Simulation summary

## Cu at the (112̄1)[11̄00] symmetric tilt grain boundary of hcp Ru, substituting for Ru 3.2 Å from the boundary plane, one solute atom per 0.84 nm²
DFT-r2SCAN results
remark: this method missed its lab check
segregation energy from a substitutional site in bulk Ru (negative if bound): -0.16 eV